Simulation summary

Task: estimate the GGA-PBEsol result for Al1 Au4 Zn2 in I4/mmm, tetragonal.
Answer: bulk modulus 129 GPa

Q: What does TASK give for P4 Ti3 in Pnma, orthorhombic?
A: The calculated band gap is 0.00 eV.